Computed values

Q: What does PBEsol give for ordered Cd0.5Hg0.5S [P-4m2, #115]?
A: The elastic constant C33 is 72.02 GPa, the elastic constant C44 is 24.83 GPa, the Poisson's ratio (Hill average) is 0.375, the longitudinal speed of sound in a polycrystal is 3.652 km/s, the transverse speed of sound in a polycrystal is 1.633 km/s and the elastic Debye temperature is 187.2 K.

Task: estimate the r²SCAN result for B2NP [P3m1, #156].
Answer: elastic constant C33 680.8 GPa, elastic constant C44 177.5 GPa, Poisson's ratio (Hill average) 0.162, Vickers hardness (empirical estimate) 29.73 GPa, longitudinal speed of sound in a polycrystal 12.46 km/s and transverse speed of sound in a polycrystal 7.910 km/s

Q: What does PBEsol give for rutile-type ZrO2 [P42/mnm]?
A: The elastic constant C33 is 459.4 GPa, the elastic constant C44 is 94.14 GPa and the Poisson's ratio (Hill average) is 0.304.
Experimentally, ZrO2 (phase not stated) has a Poisson's ratio of 0.31 (engineering ceramic).

Q: What does PBE+D3(BJ) give for Mo2Nb2O11 [R-3m, #166]?
A: The elastic constant C33 is 34.32 GPa, the elastic constant C44 is 20.97 GPa and the Poisson's ratio (Hill average) is 0.259.

Task: estimate the GFN1-xTB (tight binding) result for 3R-WS2 [R3m] (remark: doubtful: it relaxed to a cell whose proportions differ from the given one's by over 8%).
Answer: elastic constant C33 75.90 GPa, elastic constant C44 14.42 GPa and Poisson's ratio (Hill average) 0.243

Task: estimate the r²SCAN result for ordered Cd0.5Zn0.5Se [P3m1, #156].
Answer: elastic constant C33 108.3 GPa, elastic constant C44 17.22 GPa, Poisson's ratio (Hill average) 0.339, longitudinal speed of sound in a polycrystal 3.917 km/s, transverse speed of sound in a polycrystal 1.933 km/s and elastic Debye temperature 219.2 K

Q: What does PBE give for theta-TaN?
A: The elastic constant C33 is 806.0 GPa and the elastic constant C44 is 233.8 GPa.

Q: What does GFN1-xTB (tight binding) give for SiGe [I-4m2]?
A: The elastic constant C33 is 117.3 GPa and the elastic constant C44 is 48.03 GPa.